Calculated properties

compound & space group & system & theory & result \\
\hline
Co4AsP3O4 & #8 & - & evGW0@r2SCAN & calculated bandgap energy 1.49 eV \\
In4Au & #88 & - & DFT-r2SCAN & mean atomic volume 24.7 A^3/atom \\
Sn8AuCu & #21 & +1.6% biaxial strain in the (010) plane, other dimensions held & DFT-r2SCAN & ⟨d_NN⟩ 2.817 angstrom; min. Au–1NN distance 2.912 angstrom; maximum distance from Au to its first-shell neighbors 2.927 angstrom \\
Cd5Hg2S4Se3 & #160 & - & Stillinger-Weber (force field) & G_VRH 31.71 GPa; isotropic Young's modulus in the Voigt–Reuss–Hill (VRH) scheme 80.63 GPa; elastic stiffness coefficient c11 103.3 GPa; elastic stiffness coefficient c12 37.93 GPa; elastic stiffness coefficient c13 34.49 GPa; elastic stiffness coefficient c33 108.3 GPa \\
MgLa2BaS5 & #140 & +1% uniaxial strain along [110] & DFT-PBEsol & electron band mass 0.46 m0 \\
NiAs-type SnIr & - & at 3 GPa & sX-LDA & calculated bandgap energy 0.00 eV \\
rock-salt SnTe & - & +1.5% uniaxial strain along [111], other dimensions held & DFT-PBEsol & energy relative to the unstrained structure 1.251 meV atom⁻¹; uniaxial stress (tension positive) 1.006 GPa \\
Ga2Ni4YLa & #187 & +3.6% biaxial strain in the (0001) plane & DFT-PBEsol & mean atomic volume 17.4 A^3/atom \\